We ran r2SCAN on the (11-20) surface of GePdPt [P3m1] (8.1 Å thick film) and found that its mean nearest-neighbor separation is 2.454 Å, its distance between the top and bottom atomic planes of the slab is 6.104 Å and its minimum atomic pair distance r<sub>min</sub> is 2.419 Å.

We ran HSEsol on the (10-10) surface of SrMgAl4 [P6/mmm] (4.0 Å film) (remark: doubtful) and found that its density of states within about 0.2 eV of the Fermi energy is 0.274 states/eV per atom.